Calculated properties

crystal, symmetry, case, expt., functional, result
AgAlSnTe4, I-4, -, -, r²SCAN+rVV10, magnetic moment per atom 0.0 μB per atom
zinc-blende gallium nitride, F-43m, -, "GaN (P63mc): formation enthalpy -37.7 kcal/mol (N2 equilibrium pressure); GaN (wurtzite, P63mc): cohesive energy 4.53 eV per atom", the RPA on formation and cohesion (on r²SCAN's orbitals), RPA cohesive energy 4.38 eV/atom; RPA energy of formation ΔEf -0.63 eV/atom
Li6Rh2In, R-3m, -, -, r2SCAN, mass density 4.53 g/cm^3; signed distance to the hull of all other phases (positive above) 55 meV/atom; cohesive energy (E_coh) 2.71 eV/atom; N(EF) 0.38 per eV per atom
LuSb3O9, P21/m, -, -, r²SCAN+rVV10, average volume per atom 12 Å³ per atom
Cd2Cu2Sr, C2/m, -, -, r2SCAN, calculated bandgap 0.0 eV
CrTi10Sb5, I422, -, -, r2SCAN, bulk modulus 117 GPa
Ca4ZrN4, P-1, -, -, r2SCAN, G 44 GPa; elastic modulus 113 GPa
P2O3F4, Pcca, (101) surface, -, r²SCAN+rVV10, specific surface energy 0.2 J/m^2
La2CaTe4, I-42d, -, -, r²SCAN+rVV10, formation energy from the elements -1.9 eV/atom
Ru3Ba2O10, C2/m, -, -, r2SCAN, G 23 GPa; elastic modulus 62 GPa
ScLiSe2, R-3m, -, -, r²SCAN+rVV10, formation energy from the elements -1.8 eV/atom
Li2AgAsS4, I-42m, -, -, r2SCAN, G 15 GPa; elastic modulus 40 GPa
ordered In0.5Al0.5Sb, P-4m2, -, -, r²SCAN+rVV10, calculated bandgap 1.0 eV
zircon-type ScVO4, I41/amd, (101) surface, -, r2SCAN, specific surface energy 0.8 J/m^2
Ti4GaN3, P63/mmc, -, -, r2SCAN, bulk modulus 217 GPa
GaCo6Sc12, Im-3, -, -, r2SCAN, bulk modulus 76 GPa